Computed values

With r²SCAN, we obtain for nitrogen incorporated on the oxygen sublattice (N(O)) in rhombohedral lanthanum aluminate (R-3c) (spin-polarized, total moment 2 μB at charge state +1 and 1 μB at charge state 0) (remark: one charge is never the lowest (negative U); the spin is unsure; the carrier changes its orbital on the way; such barriers missed their lab check, and real ones can be far lower) a hole capture barrier Eb (classical, CCD, initial charge state q = 0) of 0.01 eV and an activation barrier for capture of a hole at charge 0, Marcus model of 0.01 eV.
With r²SCAN+rVV10, we obtain for the reaction Si-Si + NH3 → Si-NH2 + H-Si of one molecule with one Si-Si bond in a-SiOₓ (x = 1.75, Si40O70 model) (at one representative 2.32 Å bond, attacked Si coordinated to 3 O and 1 Si, leaving Si coordinated to 2 O and 2 Si at 106°, 106° and 117° to that bond) (remark: not checked against measurements; the glass is a bond-switching model; other bonds change too) a relative energy ΔE of the reactant complex (free gas + empty glass = 0) of -0.17 eV.
Calculations on AlSb (F-43m) at a substitutional Te doping level of 5.4×10²⁰ cm⁻³ (Sb-site dopant fraction x = 3.12%) (periodic doping, neutral charge state, lattice vectors held at pristine r2SCAN+rVV10 values, SOC off) with LAK on r²SCAN geometries (remark: not checked against measurements) yield a height of the Fermi level above the conduction band bottom for rigid-band doping of the pure crystal to the same free-electron density of 0.173 eV and a Fermi-level density of states N(EF) for the same number of electrons in rigid host bands of 4.9e+21 per eV per cm³.
With HSE06-D3//r²SCAN+rVV10, we obtain for Cl2/hydroxylated m-HfO2(001), bridging OH density 7.6 nm⁻² (adsorbed without dissociation, 0.95/nm²) (remark: not checked against measurements) a binding energy to the surface (negative if bound) of -0.52 eV.
With rev-vdW-DF2, we obtain for the reaction Cu(dmap)* → Cu(CH3N(CH2)CH2CH(CH3)O)* + H* on Al/Cu-terminated θ-CuAl2(101) (dmap: 1-dimethylamino-2-propoxide) (remark: this method missed its lab check) a reaction barrier measured from the adsorbed reactant of 1.87 eV.
With LAK on r²SCAN geometries, we obtain for the metal atom (of those within 4 Å) whose 1s level changes most at an O vacancy (charge +2) in a-In-Zn-O (cation ratio In:Zn = 1:3) (remark: such values missed their lab check; a learned potential made the glass; some sites include a lasting rearrangement of the glass) a site-averaged magnitude of the ⁶⁷Zn NMR quadrupolar coupling C_Q (31 such Zn sites) of 42.2 MHz, a min abs(C_Q) of ⁶⁷Zn over 31 sites where the atom is Zn of 14.8 MHz, an unsigned ⁶⁷Zn QCC (C_Q), max. over 31 Zn sites of 64.1 MHz, a spread (1 s.d.) in the absolute value of the nuclear quadrupole coupling constant C_Q of ⁶⁷Zn among 31 sites where the atom is zinc of 16.1 MHz, a mean absolute value of C_Q(Zn-67) over the 18 sites bonded to 3 O of 54.8 MHz and a mean absolute value of C_Q(Zn-67) over the 13 sites bonded to 4 O of 24.7 MHz.
Calculations on vacancy-mediated migration of potassium in zirconium nitride (ZrN) (Fm-3m) (Zr-site substitutional–vacancy pair, vacancy also on the Zr site) with optB86b-vdW on r²SCAN geometries (remark: not checked against measurements) yield a binding energy of the solute–vacancy pair (positive values mean binding) of 0.03 eV.
Calculations on one impact of a neutral 25 eV Ar atom on α-cristobalite SiO2(101) with 4.9 Si-H per nm² (incident along the normal, on a line that passes 0.66 Å from H 0.8 Å above the top and 1.16 Å from Si 0.5 Å below the top, slab at 0 K, depths below the host's highest atom, negative above it) with r²SCAN molecular dynamics (remark: the total energy wasn't well conserved; one trajectory, not a mean) yield an E_kin,slab(t = 41.8 fs) of 5.16 eV, an E_kin,slab(t = 42.9 fs) of 5.25 eV, an E_kin,slab(t = 94.3 fs) of 6.83 eV, an E_kin,slab(t = 115.3 fs) of 5.36 eV, an E_kin,slab(t = 136.3 fs) of 7.12 eV and an E_kin,slab(t = 178.3 fs) of 6.13 eV.
With r²SCAN+rVV10, we obtain for perovskite-type SrHfO3 incorporating 1 In on the Hf sublattice and 1 H in the interstices per 8 formula units (lowest-energy config. found, stress σ = 0, s.g. P1) (remark: not checked against measurements) a max. O displacement from ideal site of 0.60 Å, an average H bond length of 0.979 Å, a min. H bond length of 0.979 Å and an effective coordination number (ECN) of hydrogen of 1.
Calculations on the etch step F2(g) → F (on a further Ge and a further Si) + F (on the site's neighbour Si), with the surface's Ge-Si parted (the first reaction of F2 near the Ge-Si back bond of (*Ge)(*Si)(*SiF)GeF) on Si0.5Ge0.5(100)-(2×1), with one F on each dimer atom (at a site with one Ge that starts bonded to F at 1.75, Si at 2.40, Si at 2.47 and Ge at 2.44 Å, 1.22 nm² cell) with HSE06-D3(BJ)//r²SCAN+rVV10 (remark: its k-points omit Γ, so the gap may be too wide; one random arrangement of the alloy; the saddle may be that of another motion) yield a computed band gap of the thin slab at the transition state, including surface states of 1.82 eV.
Calculations on the etch step *InF + F2(g) → *InF-F + F (on 1 P), where F is shared with In (F2 splitting its F-F bond; once the site has reacted with 1 F2) on bare InP(110) (1.47 nm² cell) with RPBE//r²SCAN+rVV10 (remark: not checked against measurements; a barrierless path may exist; a higher saddle may lie on the way; a lower path may exist; the saddle covers only a later part of the step) yield a reaction barrier with respect to the path's starting point of 0.19 eV and an apparent activation barrier relative to the separated reactants of -5.16 eV.
Calculations on antipolar orthorhombic (Pbca) HfO2 with uncompensated vacancies on 1.56% of the O sites (clamped to the polar phase's (001) plane at 0% biaxial strain, in its own lowest orientation, Hf32O63 cell) with r²SCAN+rVV10 (remark: not checked against measurements) yield a relative energy with respect to the ferroelectric Pca2_1 film of -19.4 meV per formula unit.
Calculations on R3m-structured InGaZnO4 with 7.7×10²⁰ Nb atoms per cubic centimeter in place of 6.25% of its In atoms (Ga and Zn in separate layers, periodic neutral dopants, undoped r2SCAN lattice, site symmetry 3m, no SOC) with TASK on r²SCAN geometries (remark: not checked against measurements; another form is close in energy, and other methods may prefer it; dopant states pin the Fermi level, so the carrier count is an estimate) yield an energy shift of the top of the valence band on doping, with the cores of the host atoms lined up of 0.010 eV, a VBM spectral weight of 99 %, a fraction of the valence band edge state on niobium of 0.0 %, a difference in valence band edge energy between spin channels (minority minus majority) of 0.000 eV, a CBM shift upon doping, with host-core alignment of 0.049 eV and a remaining spectral weight at the bottom of the conduction band of 62 %.
With HSE06, we obtain for a Si dangling bond (backed by three O) with added SH near the interface of nitrided SiO2 on Si(001) (in the amorphous SiO2, 5.9 Å away from interface 1) (remark: one site in one model; the site was built around H, so may be tight; a lower structure may be missing; not checked against measurements) an Eb (positive if bound) relative to an isolated SH radical at fixed charge 0 of 2.30 eV, a binding energy relative to the gas-phase SH radical (positive when bound), Fermi energy at the VBM of Si of 2.12 eV, a binding energy (positive if bound) relative to a free SH radical, Fermi level at mid-gap of Si of 2.30 eV and an energy to remove the bound SH as a free radical, with EF at the CBM of Si of 2.30 eV.
Calculations on N on O's site near the interface of amorphous Al2O3 on amorphous InGaZnO4 (0.4 Å into the amorphous Al2O3 from interface 2, at a site bonded to 2 Al + 2 In) with TASK (remark: one site in one model; a metastable level in HSE06; the glass itself may hold the carrier; includes a wider rearrangement of the stack; not converged with the cell's size; the same calculation in HSE06 missed its lab check) yield a (+3/+2) charge transition level above the VBM of amorphous InGaZnO4 of 0.92 eV.
Calculations on interstitial Ar at the full screw dislocation core in silicon (Si) (Fd-3m) (Burgers vector 1/2⟨110⟩, line along ⟨110⟩, core structure: glide set, reconstructed with a double period, one defect per 15.4 Å of line) with HSE06 on r²SCAN geometries (remark: the same calculation in r2SCAN missed its lab check; the core shifts or is rebuilt, so it depends on the defects' spacing) yield a defect–dislocation binding energy for q = 0, positive for attraction of 5.41 eV.
With HISS, we obtain for an O vacancy in the near-interface region of amorphous SiO2 on a single MoS2 layer (a-SiO2, distance to interface 2: 3.5 Å, site coordination: 2 Si, EF = E_VBM(ML MoS2), reference: O2 molecule) (remark: one site in one model; not checked against measurements) a formation energy of the defect with charge q = 0 of 6.25 eV.
Calculations on interstitial H in amorphous Al-Sn-Zn oxide (Al:Sn:Zn = 1:2:4) (charge +1, as a hydroxyl whose O is bonded to Al at 1.88 Å, Sn at 2.09 Å, with the next O 2.06 Å from H) with r²SCAN (remark: a learned potential made the glass; this method's wavenumbers just missed their lab check) yield a harmonic O–H stretch wavenumber of 3511 1/cm, a d(O–H) of 0.977 Å and a QTAIM charge of H of 0.60 e.
Calculations on the band of the O-H stretch of hydrogen-bonded OH bonded to two Al (the higher in wavenumber of 2 such; one mode per cell) at the reacting site after the step O-SiMe3* + AlMe3 → O-AlMe2* + SiMe4 (earlier: SiMe3(NMe2) binds at O-H and loses NMe2 as HNMe2) on hydroxylated α-Al2O3(0001) surface with 15.3 bridging OH groups per nm² (cell area 1.4 nm²) with PBEsol (remark: the product may have lower forms) yield a mean length of the bonds involved in the stretch of 0.971 Å.
With r²SCAN+rVV10, we obtain for HfO2 (polar orthorhombic Pca2₁) doped with Y on 6.25% of the cation sublattice and charge-balanced by vacancies on 1.56% of O sites (in-plane lattice fixed to the polar phase's (001) plane at +1% biaxial strain, most stable orientation of this phase, one Hf30Y2O63 special quasirandom structure) (remark: not checked against measurements) a computed Eg (counting any defect levels) of 3.85 eV.
Calculations on sodium incorporated on the hafnium sublattice (Na(Hf)) in hafnium carbide (HfC) (Fm-3m) (Δμi ≤ 0 and vacancy E_f ≥ 0 as the only bounds on the rich limits, no limits from other compounds) with PBEsol on r²SCAN geometries (remark: not checked against measurements) yield a solution energy of Na under Hf-rich conditions, relative to bulk Na of 6.71 eV and a solution energy of Na under C-rich conditions, relative to bulk Na of 5.49 eV.
With r²SCAN+rVV10, we obtain for a 6-cation-layer (0001) free-standing slab of La2O3 in the hexagonal P-3m1 phase (indexed on a 3.9 × 3.9 × 6.1 Å cell, 2×2 cell, bare, doped with 1 Si for La and 1 N for O per 53 Å² cell, dopants in the second cation layer) (remark: not checked against measurements) a solution energy (taking up α-cristobalite and NH3 and giving off hexagonal La2O3 and H2O) of 3.206 eV per Si and a ΔE_vac(doped) − ΔE_vac(undoped) with ΔE_vac taken as dopant-side face minus far face of 0.40 eV.
Calculations on the reaction SbH3(g) → SbH2* + H* (dissociative adsorption) at the two atoms of one dimer (bare Ge and bare Ge) on clean Ge(001)-2×1 (2.56 nm² cell) with r²SCAN+rVV10 yield a ΔE_ZPE of the intrinsic activation barrier (adsorbed state → TS) of -0.07 eV, a ΔE_ZPE of the TS with respect to the separated reactants of -0.02 eV, a ZPE(adsorbed state before reaction) − ZPE(separated reactants) of 0.05 eV and a zero-point vibrational energy (ZPVE) correction to the reaction energy of the product relative to the separated reactants of 0.06 eV.
Calculations on surface decomposition of Al(CH2CHCH2)I2* to Al(CH2CHCH2)I* + I* on the Al termination of Ni2Al3(10-11) with harmonic transition-state theory on RPBE//rev-vdW-DF2 yield a log10 of the forward rate coefficient in s⁻¹ at 200 °C of 9.8, a log10 of the forward rate coefficient in s⁻¹ at 300 °C of 10.5, a log10 of the forward rate coefficient in s⁻¹ at 400 °C of 11.0, a log10 of the reverse reaction rate per site in s⁻¹ at unit coverages and 300 °C of 5.9 and a base-10 logarithm of the reactive sticking coefficient at 300 °C of 0.0.
With RPBE, we obtain for a single Au adatom on the Os(0001) surface (remark: the same calculation in r2SCAN+rVV10 missed its lab check on barriers) an Ea for hopping along the fast-diffusion direction of 0.104 eV.
With LC-ωPBE-D3(BJ)/SMD//B3LYP-D4 with no outer waters, we obtain for the aqueous conversion of [Ce(C2O4)2(H2O)5] (capped square antiprismatic, singlet, ligand bound by 4 carboxyl O) to [Ce(C2O4)2(H2O)4] (square antiprismatic, singlet, ligand bound by 4 carboxyl O) (balanced by liquid water; ligand, in any protonation state: oxalate) (remark: not checked against measurements) a ΔG° at 25 °C of -11.8 kJ/mol.
With rev-vdW-DF2//r²SCAN+rVV10, we obtain for the etch step *Al + *NH2 + HCl(g) → *Al-Cl + NH3(g) (HCl turning NH2 into NH3; once the site has reacted with 1 HCl) on AlN(10-10) with each topmost Al capped by one NH2 and each topmost N by one H (0.93 nm² surface cell) (remark: not checked against measurements; other bonds change too) a net energy change from separated reactants to separated products at the best site located of -0.19 eV.
Calculations on an O atom (bonded to 2 In and 1 Ga; 2.68 Å from the defect) at interstitial H (charge -1; as H on metal; nearest metals Zn at 1.6 Å, In at 2.0 Å, In at 2.7 Å, Ga at 3.1 Å and In at 3.4 Å) in amorphous InGaZnO_x (In/Ga/Zn molar ratio 3/1/1) with r²SCAN (remark: such values missed their lab check; a learned potential made the glass; usually not the lowest form at this charge) yield a ¹⁷O quadrupole coupling constant (C_Q) of 3.14 MHz and an EFG asymmetry parameter η of 0.70.
Calculations on the reaction SiH2Cl2* → SiH2Cl* + Cl* on Si-terminated tetragonal WSi2(112) precovered with 12.9 O per nm² (1.24 nm² cell) with RPBE//rev-vdW-DF2 (remark: the barrier may be too high, as the path starts above the reactants' lowest state; the surface itself rearranges; the layer rearranges into a higher form than its reference, and a lower one may exist; may include a further rebuilding of the surface; it binds differently on the clean surface) yield a transition-state energy relative to that on the clean surface, both referenced to the gas phase of 2.27 eV.
Calculations on an O atom (bonded to 1 In and 2 Ga at 1.83 to 2.18 Å) in amorphous InGaZnO_x (In/Ga/Zn molar ratio 1/4/1) (defect-free, melt-quenched sample 6) with LAK on r²SCAN geometries (remark: such values missed their lab check; a learned potential made the glass) yield a ¹⁷O quadrupole coupling constant (C_Q) of -4.62 MHz.
Calculations on Cu on Si's site in 3C-SiC (F-43m) (3C polytype, charge -1, spin 1, about C3v symmetry, nucleus: C with 4 Si at 1.88 to 1.90 Å, 4.77 Å from the atom with the most spin, mean of 6 alike) with PBEsol on HSE06 geometries yield an isotropic HFCC for ¹³C of 6.58 MHz, a dipolar ¹³C hyperfine coupling constant T (A∥ = a_iso + 2T) of 1.85 MHz and a Voronoi atomic spin population ρ of 0.034 electrons.
With HISS, we obtain for palladium incorporated on the zirconium sublattice (Pd(Zr)) in monoclinic zirconia (M_tot = 1 μ_B at q = -1, M_tot = 0 μ_B at q = -2, metastable state at q = -1) (remark: the carrier changes its orbital on the way; the host also self-traps holes; such barriers missed their lab check, and real ones can be far lower) an activation barrier for capture of a hole at charge -2, Marcus model of 0.22 eV.